Simulation summary

compound & space group & case & functional & remark & result \\
\hline
In-Ga-Zn oxide (amorphous, 4:1:1 metal atomic ratio) & - & nearest metal to an H on metal at interstitial H (charge -1) & LAK ΔSCF on r2SCAN geometries & not checked against measurements; a learned potential made the glass; without the cell's charged background, about 0.2 eV higher per unit of positive charge; some sites aren't minima in HSE06; some sites include a lasting rearrangement of the glass; most sites probably have a lower form & In 3d ⟨ΔE$_{b}$⟩ over 15 In sites (zero at the mean In binding energy of the film without defects) -0.10 eV; lowest In 3d chemical shift from the mean indium binding energy in the defect-free film (15 sites where the atom is indium) -0.42 eV; In 3d BE shift vs. the defect-free film's In mean (highest of 15 sites occupied by In) 0.19 eV; In 3d XPS binding energy shift from the indium average of the defect-free film, mean of the 9 sites coordinated to 4 O and 1 H -0.08 eV \\
rocksalt-structured GaN with 12.5% of its cation sites taken by Li and 25% by Si & - & zero pressure, one Ga$_{30}$Si$_{12}$Li$_{6}$N$_{48}$ SQS & HSE06 on r2SCAN+rVV10 geometries & this method missed its lab check & computed band gap (counting any defect levels) 2.77 eV \\
gaseous ZnH(tBu) & - & name: (tert-butyl)hydridozinc & G0W0@ωB97X-D3(BJ)//ωB97X-D3(BJ) & not checked against measurements & negative of the energy of occupied level 8 relative to vacuum, counted from the highest, degenerate levels grouped 16.6 eV; negative of the energy of occupied level 9 relative to vacuum, counted from the highest, degenerate levels grouped 16.8 eV; negative of the energy of occupied level 10 relative to vacuum, counted from the highest, degenerate levels grouped 18.1 eV; negative of the energy of occupied level 11 relative to vacuum, counted from the highest, degenerate levels grouped 22.1 eV; negative of the energy of occupied level 12 relative to vacuum, counted from the highest, degenerate levels grouped 25.0 eV \\
cubic lanthanum(III) oxide & Ia$\bar{3}$ & nitrogen at an interstitial site & DD-RSH-CAM & a lower state may be missing; r2SCAN misplaces the host's 4f levels; the host's gap may be too wide; this method missed its lab check & (3−/1−) defect level above the top of the valence band 4.16 eV; (3−/1−) defect level below the bottom of the conduction band 2.06 eV \\
bare (110)-oriented NiAl surface & - & ordered monolayer of the sulfonic acid C4H10O3S (R-SO3H → RSO3* + ½ H2, R = butyl), Γ = 4.33 molecules nm⁻², 1/cell & rev-vdW-DF2 & this kind of calculation missed its lab check & monolayer thickness (top atom of the uncoated surface to top atom of the molecules, excluding H) 7.4 angstrom \\
GaN(0001) with OH on three of every four top Ga atoms and H$_{2}$O on the fourth, with adsorbed WCl$_{5}$ & - & molecular adsorption, coverage 0.95 nm⁻² & HSE06-D3//r2SCAN+rVV10 & not checked against measurements; the slab has an unscreened polarization field; the surface is metastable, as it has a lower form; at best metastable, as a reacted form is lower in r2SCAN+rVV10; a bond of the surface opens & E$_{ad}$ (negative values indicate attraction to the surface) -2.38 eV \\
molybdenum mononitride & Pnma & Cl trapped at a vacancy of Mo, Cl in a Mo vacancy surrounded by 5 Mo and 6 N, N host atoms displaced from ideal sites, vacancy creation included, Cl supplied from Cl$_{2}$ gas, removed Mo to pure Mo & RPBE on rescaled r2SCAN geometries & not checked against measurements; the defect's cell may have distorted, which slightly raises its energy & E$_{sol}$ (no ZPE) 4.77 eV; solution energy including r2SCAN zero-point energy 4.81 eV \\
Mg and Hf co-doped wurtzite AlN (16.7% and 16.7% of cation sites, respectively) & - & uniform switching path through layered-hexagonal, (0001) film, ε$_{biax}$ = +3%, one quasirandom Al$_{32}$Mg$_{8}$Hf$_{8}$N$_{48}$ cell & HSE06 on r2SCAN+rVV10 geometries & - & computed band gap (at the transition state) 2.05 eV \\
silicon (100) surface in the 2×1 reconstruction with one hydrogen atom at each end of every dimer & - & etch step (*Si)2(*SiH)SiH + F2(g) → (*Si)(*SiH)SiHF + *SiF (F2 breaking the Si-Si back bond; biaxially strained by -2%), A$_{cell}$ = 1.14 nm² & r2SCAN+rVV10 & its k-points omit Γ, so the gap may be too wide & computed gap between the highest occupied and lowest unoccupied levels of the thin slab before reaction, including surface states 1.66 eV; computed band gap E$_{g}$ of the thin slab after reaction (surface states included, any gas-phase product removed) 1.67 eV \\
outward diffusion of O at the stepped Rh(211) surface & - & the most weakly bound atom of an adsorbed layer of 5.6 O atoms/nm² (4 per cell), with the others left on the surface, from its most stable site 2.15 to 4.3 Å deep to that up to 2.15 Å deep & RPBE on rescaled rev-vdW-DF2 geometries & not checked against measurements & zero-point-exclusive overall barrier height 1.04 eV \\
the gas-phase dissociative electron attachment e⁻ + SnCl2(OEt) → SnCl2 + OEt⁻ & - & - & CCSD(T)//ωB97X-D3(BJ) & not checked against measurements & E$_{th}$ (thermochemical, 0 K) -0.28 eV \\
bare InAs(110) surface with no adsorbates & - & band of the rock of CH3 bonded to N (the higher in wavenumber of 2 such; one mode per cell) at the reacting site after the step SiMe3(NMe2) → SiMe3* + NMe2*, 1.6 nm² per periodic cell & r2SCAN+rVV10 & the product may have lower forms & band composition (share of the assigned motion) 75 % \\
aqueous GaCl$_{2}$(H$_{2}$O)-NHGa(OH)$_{2}$(H$_{2}$O) + HCl reaction (Ga–N cleavage, GaN cluster model) & - & route starting with metal binding of the new group, in 1 M pre-associated etchant with 3 extra explicit solvent waters & PBE0-D3(BJ)/SMD//B3LYP-D4 & this method missed its lab check; the metal has fewer neighbors than in many solids, so may react far more easily than its film; the metal may hold too few waters; ωB97M-V's barriers on metals are below measured ones; forms with a further bridge, which can be much lower, were left out & effective activation Gibbs energy at 25 °C (maximum rise above the lowest preceding minimum, reactants included) 71.0 kJ mol⁻¹; log10 of the Eyring rate constant per bond (s⁻¹) at 25 °C and 1 M preassociated etchant 0.3 \\
cubic Y2O3 & Ia-3 & N on O's site next to a vacancy of Y, charge 0, spin 1, on the Y site with 6 O at a mean 2.28 Å, about C1 symmetry, nucleus: O with 3 Y at 2.13 to 2.24 Å, 3.56 Å from the atom with the most spin & r2SCAN on HSE06 geometries & in a test radical the isotropic part was over 25% off the all-electron value & isotropic ¹⁷O HFCC -1.06 MHz; uniaxial hyperfine constant b of the oxygen-17 nucleus (A∥ = a + 2b) -0.69 MHz \\
CHCHCHCHC(ads) → CHCHCHC(ads) + CH(ads) on η2-phase CuAl(001), Al/Cu-terminated, Miller indices referred to axes b < c < a & - & - & optB88-vdW//rev-vdW-DF2 & not checked against measurements & energy of reaction with all species adsorbed separately 0.40 eV \\
gaseous WOCl & - & name: chlorooxotungsten & G0W0@ωB97X-D3(BJ)//ωB97X-D3(BJ) & not checked against measurements & negative of the energy of occupied level 7 relative to vacuum, counted from the highest, degenerate levels grouped 12.5 eV; negative of the energy of occupied level 8 relative to vacuum, counted from the highest, degenerate levels grouped 12.8 eV; negative of the energy of occupied level 9 relative to vacuum, counted from the highest, degenerate levels grouped 13.5 eV; negative of the energy of occupied level 10 relative to vacuum, counted from the highest, degenerate levels grouped 13.7 eV; negative of the energy of occupied level 11 relative to vacuum, counted from the highest, degenerate levels grouped 14.5 eV; negative of the energy of occupied level 12 relative to vacuum, counted from the highest, degenerate levels grouped 24.9 eV \\
SiH$_{3}$N(CH$_{3}$)$_{2}$ on Si-terminated TaSi$_{2}$(10$\bar{1}$2) with a preadsorbed CH$_{3}$ density of 7.9 × 10¹⁴ cm⁻² & - & slab cell with a surface area of 1.53 nm² & RPBE//rev-vdW-DF2 & the same calculation in rev-vdW-DF2 missed its lab check on clean surfaces; the surface itself rearranges; an adsorbed state may be short-lived; it may split as it lands; the layer has a lower arrangement that the search missed; it binds differently on the clean surface & ΔΔE_ads vs. clean surface (positive = weaker binding) 0.69 eV \\
In-Zn-O in the amorphous phase (In:Zn at. ratio 5:1) & - & O atom (bonded to 3 In; 2.95 Å from the defect) at interstitial H (charge -1; as H on metal; nearest metals In at 1.9 Å, In at 1.9 Å, In at 2.3 Å, In at 3.0 Å and Zn at 3.6 Å) & r2SCAN & not checked against measurements; a learned potential made the glass; usually not the lowest form at this charge; without the cell's charged background, about 0.2 eV higher per unit of positive charge; with the core hole its sign may differ & initial-state ΔBE(O 1s) vs. the O mean in the defect-free film -0.57 eV; ΔE$_{B}$(O 1s, initial state) with respect to the same site in the defect-free cell -0.08 eV \\
a-HfO$_{2}$ with 6.7 surface OH sites per nm² & - & band of the Hf-O stretch of OH bonded to Hf and Mo (mixed with the skeletal bend at Mo bonded to Cl and four O; Hf-O stretch of O bonded to Hf and Mo; one mode per cell) at the reacting site after the step O-H* + MoO2Cl2 → O-MoO2Cl* + HCl, 1.2 nm² per periodic cell & r2SCAN+rVV10 & such values missed their lab check in r2SCAN+rVV10; one small patch, and a learned potential made the glass; the product may have lower forms; less sure, as it couples to atoms that were held & ν̃_harm 393 cm⁻¹; harmonic frequency with H replaced by D 374 cm⁻¹ \\
Ti grain-boundary diffusion in fcc Al along the Σ5 (310)[001] symmetric tilt boundary & - & - & RPBE & the same calculation in r2SCAN missed its lab check & E$_{m}$ of the substitutional Ti–Al vacancy pair along [001] 1.02 eV; activation energy for migration of the Ti interstitial or interstitialcy along [001] 0.96 eV; activation energy for migration of the Ti interstitial or interstitialcy along [1$\bar{3}$0] 1.31 eV \\
the reaction Si2H6* + F* → SiH3SiH2* + HF* on Si-terminated tetragonal MoSi2(112) precovered with 14.5 F per nm² & - & 1.24 nm² cell & rev-vdW-DF2 & the layer has a lower arrangement that the search missed; the barrier may be too high, as the path starts above the reactants' lowest state; the surface itself rearranges; the layer rearranges into a higher form than its reference, and a lower one may exist; may include a further rebuilding of the surface & Si-H bond length in the transition state (breaking bond) 1.87 angstrom; length of the forming H-F bond in the transition state 1.25 angstrom; abs(ν$_{imag}$) at the TS, rigid slab 1079 cm⁻¹; net Bader charge of the adsorbate at the transition state -0.17 e; ZPE correction to the forward barrier -0.09 eV \\
otherwise clean (110)-oriented GaSb surface & - & reaction H* + H* → H2(g) (recombinative desorption) at two top atoms that face each other across a trough (Ga-H and Sb-H), in-plane supercell area 1.58 nm² & r2SCAN+rVV10 & - & d(H–H) at the TS (bond formed) 1.31 angstrom; TS bond length of the Ga–H bond that is cleaved 1.71 angstrom; TS bond length of the Sb–H bond that is cleaved 1.89 angstrom; lower bound on the imaginary frequency of the transition state 1069 cm⁻¹ \\
vapor-phase reaction MeCpPtMe3 + SiCl$_{4}$ ⟶ MeCpPtMe2Cl + SiCl$_{3}$CH$_{3}$ & - & - & transition-state theory with Eckart tunneling on PBE0-D3(BJ)//ωB97X-D3(BJ) & not checked against measurements; part of the path wasn't followed, so the barrier may be higher & log10 of the high-pressure-limit rate constant (cm³ molecule⁻¹ s⁻¹) at 100 °C -39.2; log10 of the high-pressure-limit rate constant (cm³ molecule⁻¹ s⁻¹) at 200 °C -34.2; log10 of the high-pressure-limit rate constant (cm³ molecule⁻¹ s⁻¹) at 300 °C -30.9; log10 of the high-pressure-limit rate constant (cm³ molecule⁻¹ s⁻¹) at 400 °C -28.6 \\
monolayer of MoS2, then modified (S replaced by 2 O: 11.5 per nm²) & - & recoil ejection of MoO4 from the surface, kick along the outward normal to the group MoO4 as a whole with ligands that it shared with its neighbours, which has 2 Mo-O and 3 O-Mo bonds to the surface and whose Mo lies 1.85 Å below the highest atom, 1.40 nm² cell at 0 K, one trajectory after a recoil of 24.06 eV, the departing fragment being the kicked atoms with any ligands that hung on them, less any that have broken away & r2SCAN molecular dynamics & - & perpendicular kinetic energy of the ejecting fragment, t = 9.73 fs 21.95 eV; perpendicular kinetic energy of the ejecting fragment, t = 20.14 fs 18.39 eV; perpendicular kinetic energy of the ejecting fragment, t = 30.7 fs 15.60 eV; perpendicular kinetic energy of the ejecting fragment, t = 42.78 fs 13.52 eV; perpendicular kinetic energy of the ejecting fragment, t = 57.12 fs 11.46 eV; perpendicular kinetic energy of the ejecting fragment, t = 69.76 fs 9.67 eV \\